Computed values

crystal	space group	case	theory	remark	result	experimental value
tetragonal VPbO2H	P4/mmm	-	HSE	-	calculated band gap 1.8 eV	-
rhombohedral Mo2Ti2HfN5	R-3m	-	LDA	-	density of states within about 0.2 eV of the Fermi level 0.541 states/eV per atom	-
tetragonal Ga4InNaSe8	P-42m	keeping the CuInGa4Se8 lattice	PBEsol0	-	calculated band gap 2.2 eV	-
orthorhombic Al3PtTi2	Cmmm	+1.5% [100]/[010] shear strain	EAM (force field)	doubtful: it relaxed to a cell whose proportions differ from the given one's by over 8%	energy relative to the unstrained cell 0.418 meV/atom; shear stress 0.532 GPa	-
Cs2Cu2ZrTe4	P2	C222 order with 100% unlike pairs	HSE	-	calculated band gap 2.0 eV	-
chalcopyrite GaCuSe2	-	-	PBE0	-	onset of strong absorption (10 per μm) 3.057 eV; reflectance at 589 nm 26.38 %; refractive index at 589 nm 3.108; extinction coefficient at 589 nm 0.106; refractive index at 193 nm 2.870; extinction coefficient at 193 nm 1.596	refractive index 2.8 (chalcopyrite)
rhombohedral Pb5Au2	R-3m	0.5 GPa	r2SCAN-L	-	density of states within about 0.2 eV of the Fermi level 0.537 states/eV per atom	-
rhombohedral SnHg4S4Te	R3m	-	HSE	-	calculated band gap 0.0 eV	-
tetragonal CoCu7	I4/mmm	-	r²SCAN	-	density of states within about 0.4 eV of the Fermi level 0.359 states/eV per atom; largest spin moment on one atom 1.782 μB	-
trigonal HfInNaF6	P312	(10-10)-plane biaxial strain: +3%, cell clamped out of plane	AK13	doubtful	mean electron effective mass 2.58 electron masses	-
orthorhombic V2MgO5	Cmcm	6 GPa	HSE	-	largest spin moment on one atom 1.023 μB	-
Ga3AlAs3Sb	R3m	-1.2% biaxial strain in the (0001) plane	N12	-	energy relative to the unstrained cell 4.083 meV/atom; mean in-plane stress, positive in tension -1.893 GPa	-
tetragonal Mg4CdS2Se3	I-4m2	-	PET-OMat-S (machine-learned potential)	-	elastic constant C44 23.95 GPa; Poisson's ratio (Hill average) 0.343; longitudinal speed of sound in a polycrystal 4.642 km/s; transverse speed of sound in a polycrystal 2.268 km/s; elastic Debye temperature 256.4 K	-
hexagonal Ag3Ta	P-6m2	-	GGA-PBEsol	-	elastic constant C13 85.25 GPa; elastic constant C33 225.4 GPa; elastic constant C44 34.72 GPa; Poisson's ratio (Hill average) 0.365; longitudinal speed of sound in a polycrystal 3.996 km/s; transverse speed of sound in a polycrystal 1.843 km/s	-
cubic Zn7Hf	Fm-3m	-	GGA-PBEsol	-	density 8.575 g/cm³; mean distance to the nearest neighbour 2.792 Å; lattice constant a 7.898 Å; mean distance from the Hf site to its 12 nearest neighbours 2.792 Å	-
tetragonal Sc3O4Br	P4/mmm	-	WC	-	calculated band gap 1.8 eV	-